| Compound | Space group | System | Theory | Result |
|---|---|---|---|---|
| Co1 Ir1 Ru2 | P-6m2 | - | LAK | N(E) within ~0.2 eV of EF 0.811 states/eV per atom; near-EF spin polarization -2.35 %; maximum site-projected spin moment 1.949 Bohr magnetons |
| Hf1 Nb1 S4 | - | freestanding sheet, -1% biaxial strain in its plane | DFT (PBE) | N(E) within ~0.2 eV of EF 0.378 states/eV per atom; total energy per atom referenced to zero strain 2.615 meV/atom; mean in-plane 2D stress (positive = tensile) -1.058 N/m |
| Mn1 O6 Pt1 Sr2 | P4/mmm | - | PW91 | N(E) within ~0.2 eV of EF 0.555 states/eV per atom; near-EF spin polarization 16.66 % |
| Ti2NbN3 | P-3m1 | +0.75% uniaxial strain along [0001] | DFT (PBE) | N(E) within ~0.2 eV of EF 0.453 states/eV per atom; total energy per atom referenced to zero strain 0.530 meV/atom; tension-positive uniaxial stress 2.530 GPa |